DFT results

- Rh (space group Fm-3m), free-standing 1.14 nm thick (100) film, 6 atomic layers, with 6.9 Cl atoms/nm² adsorbed in an ordered layer on the top face: RPBE on rescaled r2SCAN geometries (remark: functionals differ widely on its moments) DOS at E_F per conductor atom 1.66 states/(eV atom)